Formula, Symmetry, System, Functional, Ionization energy [eV]
orthorhombic ordered In0.5Ga0.5Sb(110) surface, Pmc21, film thickness 7.7 Å, SCAN+rVV10, 4.71